Crystal  Space group  Theory  Result
TaMnFeCo  F-43m  r²SCAN  logarithmic volume derivative of the magnetic moment 0.93; bulk modulus B 207 GPa
Ra$_2$LaPtO$_6$  Fm$\bar{3}$m  r²SCAN  heat of formation -2.37 eV atom⁻¹
TlNCl  Immm  r2SCAN+rVV10 shifted to the HSE06 gap  photon energy hν at the 1 per micron onset of direct absorption 4.32 eV; computed absorption onset energy minus bandgap 0.27 eV; photon energy hν at the 10 per micron onset of direct absorption 4.63 eV; direct absorption coefficient at 589 nm 0.00 per μm; ideal solar cell efficiency for a 0.5 μm thick absorber with direct absorption only 0.0 %
Sc$_3$MgC$_4$  Immm  r²SCAN  Drude plasma frequency 2.94 eV; v$_F$,rms 4.14 ×10⁵ m/s; ρλ 24.7 ×10⁻¹⁶ Ω m²; lowest Drude plasma frequency 2.25 eV; plasma frequency along the direction where it is highest 3.95 eV; best-axis ρλ 14.3 ×10⁻¹⁶ Ω m²
ZnMn$_2$O$_8$  P$\bar{3}$  r2SCAN+rVV10  bulk/shear modulus ratio 1.29; P-wave velocity V$_P$ 3.83 km s⁻¹; transverse sound velocity 2.36 km s⁻¹; Debye velocity 2.60 km s⁻¹; Debye characteristic temperature 327 K; lower limit of lattice thermal conductivity 0.85 W/m·K
Mn$_8$O$_{13}$F$_3$  Pm  r2SCAN+U  NN Mn–O separation 1.84 Å; NN Mn–F separation 1.97 Å
LaMgCu$_2$Al  I$\bar{4}$m2  r²SCAN  electric field gradient V$_{zz}$ at La 6.31 ×10²¹ V/m²; La-site field-gradient asymmetry parameter 0.00; magnitude of C$_Q$(La) 31.4 MHz; highest pure quadrupole resonance frequency of lanthanum 6.74 MHz; electric field gradient V$_{zz}$ at Mg -0.07 ×10²¹ V/m²; Mg-site field-gradient asymmetry parameter 0.00
TlMn(PO$_4$)$_2$  R$\bar{3}$  r2SCAN+U  modulus of the Mn atomic spin moment with SO coupling 2.59 μB; total spin magnetization with SOC 2.75 μB per formula unit
Y$_2$Pt$_3$GeSi$_4$  P$\bar{4}$m2  HSE  computed energy band gap 0.00 eV
CsLaSeS  R3m  r2SCAN+rVV10  electron band mass 0.58 m₀
titanium dibromide (TiBr$_2$)  P6$_3$mc  r2SCAN+U+rVV10  magnetic moment 0.00 μB/atom
PdIn4  P4/mmm  r²SCAN  Pd 4d PDOS per atom integrated over occupied states 9.3; normalized first moment of the occupied Pd 4d projected density of states about E$_F$ -3.57 eV; In 5s PDOS per atom integrated over occupied states 1.2; normalized first moment of the occupied In 5s projected density of states about E$_F$ -5.36 eV; In 5p PDOS per atom integrated over occupied states 1.9; normalized first moment of the occupied In 5p projected density of states about E$_F$ -3.03 eV